First-principles data

We ran DFT-r2SCAN on the (01-11) facet of trigonal Ce2N2Se (P-3m1) (outermost layer N, subsurface Ce) and found that its surface energy is 0.70 J/m². When Ag on Mg's site in Ag2MgSnS4 (P-42m) is calculated with r2SCAN with HSE06 band edges, the transition level above valence band (0/-1) is 0.69 eV and the transition level below conduction band (0/-1) is 0.90 eV. We ran DFT-r2SCAN on the (100) facet of monoclinic Sm2Cr2C3 (C2/m) (outermost layer a half layer of C, subsurface Sm) and found that its outer atoms move out from slab middle (C) is -0.27 Å. When the (110) facet of tetragonal LaVO4 (I4_1/amd) (outermost layer 2 O, subsurface LaV) is calculated with DFT-r2SCAN, the computed gap at face is 3.18 eV.